Calculated properties

At the r2SCAN+rVV10 level, the reaction AlCl3 → AlCl2* + Cl* (dissociative adsorption) on bare TiN(100) (1.16 nm² cell) (remark: this method missed its lab check on barriers) shows a TS energy vs. separated reactants of -1.82 eV and an activation energy of the reverse reaction of 0.39 eV.